Simulation summary

| Formula | Space group | Case | Functional | Remark | Result |
|---|---|---|---|---|---|
| Ge3Si11 | Cm, monoclinic | Si_{Ge}^{×} (site 3 of 3), Si-rich case, periodic cell with 28 atoms | DFT-PBEsol | - | energy of formation 0.0 eV |
| Ca3Cu7Ga2 | C2/m, monoclinic | Si_{Ga}, substituted fraction x = 1/6 | DFT-r2SCAN | - | mean density of states in a window of roughly ±0.4 eV centred on E_F 0.444 states/eV per atom |
| Cs4HF3 | Pm-3m | neutral Cs vacancy (next to 6 F), 32-atom cell, from the pure elements | DFT-HSE06 | doubtful: it includes the strain energy of another functional's geometry | energy of formation 3.6 eV |
| Ti4C2PSe | P-6m2 | (11-20) surface, 6.4 Å film | DFT-r2SCAN | - | avg. NN distance r_NN 2.161 Å; film thickness measured between the outermost atomic centers 6.066 Å; minimum nearest-neighbour distance 2.016 Å |
| InGa5N5Sb | P3m1 | neutral Ga vacancy (site 3 of 5), 36-atom cell, from the pure elements | r²SCAN+SOC | doubtful: it includes the strain energy of another functional's geometry | energy of formation 6.7 eV |
| La2Y3 | R-3m, rhombohedral | (10-11) face, 9.3 Å slab | DFT-HSE06 | - | workfunction 3.0 eV |
| Cu8P | I4/mmm, tetragonal | - | r²SCAN+D3(BJ) | - | mean density of states in a window of roughly ±0.2 eV centred on E_F 0.303 states/eV per atom |
| 9R-BaRuO3 | R-3m | F substituting for O (site 2 of 2), 1 in 18 | WC | doubtful: it includes the strain energy of another functional's geometry | energy of substitution -0.8 eV |
| Pd5Te2 | C2/m, monoclinic | (100) face, 12.4 Å slab | DFT-r2SCAN | doubtful: the cells may differ in a second way, such as a distortion that only some of them made, so their differences needn't come from the stated change | workfunction 4.8 eV |
| ordered GaP0.5Sb0.5 | P3m1, trigonal | (11-20) face, 10.2 Å slab | SCAN+rVV10 | - | valence band maximum below the vacuum level 4.9 eV |
| Sr2NbO4 | I4/mmm, tetragonal | - | MACE-MPA-0 (machine-learned potential) | - | enthalpy of formation -2.9 eV per atom |
| Ag7Sn | Fm-3m, cubic | Ge_{Sn}, substituted fraction x = 1/4 | DFT-PBEsol | doubtful | mean density of states in a window of roughly ±0.4 eV centred on E_F 0.297 states/eV per atom |
| BaGeAs2 | I-42d, tetragonal | (110) face, 13.2 Å slab | DFT-PBEsol | - | EA 3.4 eV |
| HfTaPd6 | P63/mmc, hexagonal | Pd_{Ta}^{×}, 48-atom simulation cell | MS-B86bl | - | mean density of states in a window of roughly ±0.4 eV centred on E_F 0.277 states/eV per atom |
| ordered SrS0.2Se0.8 | I4/mmm, tetragonal | V_{Se}^{×} (site 1 of 2), 30-atom simulation cell | GW (G0W0@r²SCAN) | - | calculated maximum bandgap in the neighbourhood of the Fermi energy 1.639 eV; calculated electronic gap between occupied and empty levels 1.325 eV |
| Hg4SSe2Te | I-42m | neutral Se vacancy, 32-atom cell | DFT-r2SCAN | - | mean radial shift ⟨Δr⟩ of the defect's first neighbours (negative if inward) -0.100 Å; greatest distance moved by any host atom 1.208 Å |